Simulation summary

1. LiNbO3-type FeScO3, at T = 600 K: r2SCAN+U frequency below which phonons contribute 50% of κL 88 cm-1, frequency below which phonons contribute 90% of κL 248 cm-1
2. barium palladium phosphide Ba4PdP2 [I-42d], at T = 600 K: r2SCAN+rVV10 frequency below which phonons contribute 50% of κL 29 cm-1, frequency below which phonons contribute 90% of κL 81 cm-1
3. Ag2TeO4 [C2/m], at 600 K: r²SCAN frequency below which phonons contribute 50% of κL 97 cm-1, frequency below which phonons contribute 90% of κL 325 cm-1
4. bismuth indium sulfide BiInS3 [Pnma], at T = 300 K: r2SCAN+rVV10 frequency below which phonons contribute 50% of κL 30 cm-1, frequency below which phonons contribute 90% of κL 102 cm-1